DFT results

Calculations on a neutral O vacancy defect (Vac_O) in CaNi4O8 (space group No. 166) with r2SCAN yield a net moment change per monovacancy (ΔM_vac) of 2 Bohr magnetons.
Calculations on a neutral Br vacancy defect (Vac_Br) in Hg2As3Br (space group No. 15) with r2SCAN yield a net moment change per monovacancy (ΔM_vac) of 0.00 Bohr magnetons.
Calculations on a neutral S vacancy in Nb3S4 (space group P63/m) with r2SCAN yield a net moment change per monovacancy (ΔM_vac) of 0.00 Bohr magnetons.
With r2SCAN+rVV10, we obtain for a neutral Bi vacancy in K3BiSe3 (space group P213) a net moment change per monovacancy (ΔM_vac) of 1 Bohr magnetons.
With r2SCAN, we obtain for a neutral In vacancy defect (Vac_In) in InGeSe (space group No. 166) a net moment change per monovacancy (ΔM_vac) of 0.00 Bohr magnetons.
With r2SCAN+rVV10, we obtain for a neutral Au vacancy defect (Vac_Au) in Na2AuAs (space group No. 63) a net moment change per monovacancy (ΔM_vac) of 0.71 Bohr magnetons.
Calculations on a neutral N vacancy defect (Vac_N) in Y8N7 (space group No. 225) with r2SCAN yield a net moment change per monovacancy (ΔM_vac) of 0.00 Bohr magnetons.
Calculations on a neutral Nd vacancy defect (Vac_Nd) in Nd5Ir2 (space group No. 15) with r2SCAN (remark: 4f moments left out) yield a net moment change per monovacancy (ΔM_vac) of 0.00 Bohr magnetons.
Calculations on a neutral N vacancy defect (Vac_N) in Y2HfN3 (space group No. 164) with r2SCAN yield a net moment change per monovacancy (ΔM_vac) of 0.00 Bohr magnetons.
With r2SCAN+U, we obtain for a neutral Si vacancy in Li2VSiO5 (space group P4/nmm) a net moment change per monovacancy (ΔM_vac) of 0.00 Bohr magnetons.
Calculations on a neutral O vacancy in Ti2GeO6 (space group P-31m) with r2SCAN yield a net moment change per monovacancy (ΔM_vac) of 0.00 Bohr magnetons.
With r2SCAN, we obtain for a neutral Cu vacancy defect (Vac_Cu) in RbCu2TaTe4 (space group No. 40) a net moment change per monovacancy (ΔM_vac) of 0.00 Bohr magnetons.
With r2SCAN+rVV10, we obtain for a neutral Te vacancy in TaTe2Cl6 (space group P-1) a net moment change per monovacancy (ΔM_vac) of 0.00 Bohr magnetons.
With r2SCAN, we obtain for a neutral N vacancy defect (Vac_N) in α″-Fe8N a net moment change per monovacancy (ΔM_vac) of 0.49 Bohr magnetons.
With r2SCAN, we obtain for a neutral Ga vacancy defect (Vac_Ga) in CaPtGa5 (space group No. 123) a net moment change per monovacancy (ΔM_vac) of 0.00 Bohr magnetons.
Calculations on a neutral Zn vacancy defect (Vac_Zn) in Sr2RhZn (space group No. 160) with r2SCAN yield a net moment change per monovacancy (ΔM_vac) of 0.03 Bohr magnetons.
Calculations on a neutral Bi vacancy defect (Vac_Bi) in Bi2TiO5 (space group No. 36) with r2SCAN+rVV10 yield a net moment change per monovacancy (ΔM_vac) of 1 Bohr magnetons.
Calculations on a neutral N vacancy defect (Vac_N) in LuTi7N8 (space group No. 225) with r2SCAN yield a net moment change per monovacancy (ΔM_vac) of 0.00 Bohr magnetons.
With HSE06, we obtain for a neutral O vacancy defect (Vac_O) in spinel MgGa2O4 a net moment change per monovacancy (ΔM_vac) of 0.00 Bohr magnetons.
With r2SCAN, we obtain for a neutral Cu vacancy defect (Vac_Cu) in Cu2Ga2Se3S (space group No. 5) a net moment change per monovacancy (ΔM_vac) of 0.00 Bohr magnetons.
Calculations on a neutral O vacancy defect (Vac_O) in albite (NaAlSi3O8) with r2SCAN yield a net moment change per monovacancy (ΔM_vac) of 0.00 Bohr magnetons.
Calculations on a neutral O vacancy defect (Vac_O) in NiZr(BO3)2 (space group No. 148) with r2SCAN+U yield a net moment change per monovacancy (ΔM_vac) of 0.00 Bohr magnetons.
With r2SCAN, we obtain for a neutral Ba vacancy defect (Vac_Ba) in Ba3Pt8Tl (space group No. 160) a net moment change per monovacancy (ΔM_vac) of 0.00 Bohr magnetons.
With r2SCAN+rVV10, we obtain for a neutral Zn vacancy defect (Vac_Zn) in ordered ZnSe0.2S0.8 (space group No. 119) a net moment change per monovacancy (ΔM_vac) of 0.00 Bohr magnetons.